Computed values

Calculations on BaLa₂PdO₅ (barium lanthanum palladium oxide) in No. 127 with r²SCAN yield a ΔE(VB1–VB2) of 0.00 eV.
With r²SCAN, we obtain for ZnTiO₃ (zinc titanium oxide) in No. 36 an electron effective mass along a of 1.3 m_e, an electron effective mass along [010] of 9.6 m_e and a m_e* along c of 12 m_e.
With r²SCAN, we obtain for the 121Sb Mössbauer spectrum of Ti₂Ni₂SnSb (titanium nickel tin antimonide) in No. 160 a chemical isomer shift of antimony with respect to InSb of 2.82 mm/s, a signed quadrupole coupling constant (QCC) of Sb of 0.33 mm/s, a main component V_zz of the EFG tensor at Sb of -0.76 ×10²¹ V/m² and a η_Q(Sb) of 0.00.
With r²SCAN, we obtain for the 119Sn Mössbauer spectrum of intermetallic BaCu₂Sn in No. 194 a δ(Sn) relative to CaSnO₃ or SnO₂ of 1.53 mm/s and a Mössbauer quadrupole splitting of tin of -0.11 mm/s.
Calculations on intermetallic SrY₂Pd₃ in No. 123 with r²SCAN yield a product of resistivity and electron mean free path along the least favourable axis of 14.3 ×10⁻¹⁶ Ω m².
Calculations on Pd2AuBi in P4/mmm with r²SCAN yield a reflectivity for light of wavelength 450 nm of 59 %, a reflectivity for light of wavelength 550 nm of 61 %, a reflectivity for light of wavelength 633 nm of 61 % and a reflectivity for light of wavelength 650 nm of 61 %.
Calculations on MgHf2In in P4/mmm with r²SCAN yield a nearest-neighbour spacing d(Hf–Hf) of 3.08 Å and a d_NN(Mg–In) of 3.08 Å.
Calculations on Sc6Co2Ir in Immm with r²SCAN yield a magnetic moment per atom of 0.00 μB/atom.
With r²SCAN, we obtain for intermetallic Y₆Ir₅Cu in No. 71 a bare intraband plasma frequency ħω_p of 4.24 eV, a lowest unscreened intraband plasma energy over electric-field directions of 3.71 eV, an energy of the lowest plasmon mode of 11.01 eV, a −ε_1/ε_2 at 633 nm of 0.63, a solar absorptance of an opaque sample of 38 % and a luminous transmittance T_lum for a 10 nm thin film of 44 %.
Calculations on NaCuPS₄ in No. 140 with HSE yield a theoretical smallest valence-to-conduction band separation at the same k-point of 1.66 eV.
With r²SCAN, we obtain for KAg₂(SeO₃)₂ in No. 2 a main component V_zz of the EFG tensor at Se of -34.7 ×10²¹ V/m² and a η_Q(Se) of 0.13.
Calculations on C8H4CuN2O4 in Pnma with r2SCAN+rVV10 shifted to the HSE06 gap yield a long-wavelength refractive index of 2.06, an ion-clamped dielectric constant of 4.24, an optical constant n at 589 nm of 2.58, an optical anisotropy Δn in the long-wavelength limit of 0.464, a birefringence (λ = 589 nm) of 1.140 and a photon energy at which the direct absorption coefficient reaches 1 μm⁻¹ of 2.26 eV.
With r²SCAN, we obtain for HfCoP (hafnium cobalt phosphide) in No. 11 an average volume per atom of 13.4 A^3/atom.
Calculations on KTl₂PaF₈ (potassium thallium protactinium fluoride) in No. 119 with r²SCAN yield a distance to the convex hull of 6 meV atom⁻¹, an E_coh of 4.79 eV/atom, a crystal density of 6.15 g/cm^3 and an energy of formation including the spin-orbit interaction of -3.227 eV/atom.
With r²SCAN, we obtain for intermetallic Hf₂MoZn in No. 123 a L* value of 75, a CIELAB red-green coordinate a* of 1, a colour coordinate b* of -4 and a CIELAB chroma C* of 4.
With r2SCAN+rVV10, we obtain for RbPu₂Br₆ (rubidium plutonium bromide) in No. 162 an absolute value of the spin moment μ_S at the Pu site (SOC included) of 5.01 μB.